{"formula": "LaIrGe2", "sg": "Immm", "xc": "r2SCAN", "mean Bader charge (La) [e]": 1.55, "mean Bader charge (Ir) [e]": -1.22, "mean Bader charge (Ge) [e]": -0.16}
{"formula": "Li4CuZnGa2", "sg": "P-4m2", "xc": "r2SCAN", "mean Bader charge (Li) [e]": 0.84, "mean Bader charge (Cu) [e]": -0.86, "mean Bader charge (Zn) [e]": -0.72, "mean Bader charge (Ga) [e]": -0.89}